{"formula": "ferroelectric lithium tantalate", "sg": "R3c, no. 161", "case": "Pb_Ta center, substitution level 1/8", "xc": "MGGAC", "net magnetic moment of the simulation cell (spin only) [Bohr magnetons]": 1, "largest local magnetic moment (spin contribution) [Bohr magnetons]": 0.136}